Calculated properties

[r2SCAN ΔSCF] baddeleyite-type HfO₂, Cu interstitial, charge -1, atom: Hf with 7 O at 2.09 to 2.31 Å and 1 Cu at 2.54 Å, 2.5 Å from the defect (remark: such values missed their lab check, which had only other elements; the frozen core may make Hf's shifts 10 to 20% too large): Hf 4f XPS chemical shift relative to the defect-free host = -1.26 eV, Hf 4f initial-state CLS vs. defect-free bulk = -0.70 eV, ΔE_B(Hf 4f) due to final-state effects (vs. the pristine host) = -0.56 eV